With r2SCAN+rVV10, we obtain for trigonal NaCaScCl6 in P-31c, #163 a ΔE(VB1–VB2) of 0.02 eV.
With r2SCAN meta-GGA, we obtain for orthorhombic VRh2Ir in Cmcm, #63 a resistivity–mean free path product along the worst axis of 11.9 ×10⁻¹⁶ Ω m².
Calculations on orthorhombic Ni4IrZn3 in Pmma, #51 with r2SCAN meta-GGA yield an ε′(633 nm) of -11 and an optical dielectric constant (imaginary part, 633 nm) of 23.
With r2SCAN+rVV10, we obtain for monoclinic Ba2SiTe2S2 in P21/m, #11 a me* of 0.58 m_0.
With r2SCAN+rVV10, we obtain for monoclinic AlTa2Te4 in P21/c, #14 an average QTAIM atomic volume of Al of 10.5 Å^3, an average QTAIM atomic volume of Ta of 16.2 Å^3 and an average QTAIM atomic volume of Te of 35.5 Å^3.
Calculations on orthorhombic Ba2NiRhSn4 in Amm2, #38 with r2SCAN meta-GGA yield a per-atom electron population of the occupied Sn(5s) states of 1.5, a normalized first moment of the occupied Sn 5s projected density of states about EF of -7.33 eV, a per-atom electron population of the occupied Sn(5p) states of 3.0 and a normalized first moment of the occupied Sn 5p projected density of states about EF of -2.73 eV.
With r2SCAN+rVV10, we obtain for monoclinic MnSbSe4 in P2/m, #10 (remark: metallic, and in good metals electrons carry most of the heat) a B/G of 1.84, a speed of sound (longitudinal) of 3.26 km/s, a transverse wave speed cT of 1.83 km/s, an average sound velocity of 2.04 km/s, a Debye temp. of 211 K and a minimal lattice thermal conductivity (k_min) of 0.47 W/m·K.
With r2SCAN+rVV10, we obtain for Fr2EuInI6 in Fm-3m a magnetic moment of 0.00 μB per atom.
With r2SCAN meta-GGA, we obtain for orthorhombic Pt2AuIn2 in Immm, #71 a resistivity–mean free path product along the worst axis of 13.2 ×10⁻¹⁶ Ω m².
With r2SCAN meta-GGA, we obtain for hexagonal Ta5Al3C in P63/mcm, #193 a N(EF) with SOC of 0.34 per eV per atom and a cohesive energy including spin-orbit coupling of 6.64 eV/atom.
Calculations on triclinic Fe(C4H4N8)(SCN)2·2H2O in P-1, #2 with r2SCAN+rVV10 yield a hole mass 11° off [11−1] of 2.4 m_0, a hole mass 5° off [111] of 13 m_0 and a hole mass 14° off [1−10] of 42 m_0.
Calculations on HfIrPt in Cmcm with r2SCAN meta-GGA yield a perceptual lightness L* of 79, a CIELAB a* of 0.00, a CIELAB yellow-blue coordinate b* of 2 and a CIELAB chroma C* of 2.